formula, symmetry, case, functional, result, measured
cubic RbAsCl6, F-43m, (210) face, r2SCAN+rVV10, surface energy 0.21 J/m^2, -
monoclinic ordered RbGa0.5Al0.5Sn2, P21, "temperature: 900, bands: hse06, carriers: holes, doping: 19", perturbation theory (r2SCAN), ε∞ (AMSET input) 19.6, -
Rb2WMoSb2O12, P41, temperature: 300, "Boltzmann equation in PET-MAD, on a structure that the potential relaxed and DFT didn't", "average κL at room temperature (MLIP, BTE) 1.26 W/(m·K); lattice thermal conductivity (LTC) along the highest-LTC direction, MLFF-based BTE, 300 K 1.38 W/(m·K); phonon thermal conductivity κph in the direction where it is lowest, from the Boltzmann equation with an ML potential at room temperature 1.20 W/(m·K); max-to-min anisotropy ratio of the phonon thermal conductivity at room temperature from BTE calculations with a machine-learned force field 1.15; isotopically pure mean κL at room temperature (MLIP, BTE) 1.26 W/(m·K); average phonon linewidth-to-frequency ratio at room temperature from the Boltzmann transport equation with a machine-learned interatomic potential 3.10 %", -
cubic Ca2Y6BiSe7, Fm-3m, -, r²SCAN, "mean imaginary relative permittivity ε″ due to interband transitions in the 800–2500 nm range 19.7; volume-normalized absorption cross-section of a small spherical particle in water, averaged over λ = 700–1350 nm 17.9 μm² per μm³; volume-normalized absorption cross-section of a small spherical particle in water, averaged over λ = 400–700 nm 18.8 μm² per μm³", -
tetragonal CrF2, P42/mnm, -, HSE, calculated band-gap energy 3.43 eV, -
cubic AcN, Fm-3m, -, r2SCANh, V/N 21.1 Å³/atom, -
orthorhombic CdZn2Se3, Cmc21, (100) face, r2SCAN+rVV10, surface energy 0.48 J/m^2, -
monoclinic Sb2TeS2, Pm, -, r2SCAN+rVV10, V/N 27.8 Å³/atom, -
vysotskite (PdS), P42/m, -, HSE, calculated smallest direct gap 1.07 eV, "band gap 1.6 eV (approximate, n-type)"
(S12)(CO2), P-1, -, HSE06+D3, calculated band-gap energy 3.21 eV, -
trigonal In7Se2S7, P-3m1, -, r2SCAN+rVV10, bulk modulus B0 33 GPa, -
BaNi2P8, I4/mmm, -, r²SCAN, highest Γ-point phonon frequency without LO–TO splitting 521 1/cm; minimum optical vibrational frequency -344 1/cm, -